According to r²SCAN, Hg3Be5S5Se3 (P3m1) has an E_form of -0.6 eV atom⁻¹.

At the SCAN+rVV10 level, AgCuFe2O4 (P-6m2) shows an electronic DOS in a window of about ±0.2 eV centered on the Fermi energy of 0.851 states/eV per atom, a spin polarization near the Fermi level of 11.07 % and a largest on-site spin moment of 2.957 μ_B.

According to GGA-PBEsol, Mg4Se3Te (Cm) has an E_form of -1.1 eV atom⁻¹.

According to HSE, Ga4N3Sb (Pm) has an electronic DOS in a window of about ±0.2 eV centered on the Fermi energy of 0.144 states/eV per atom.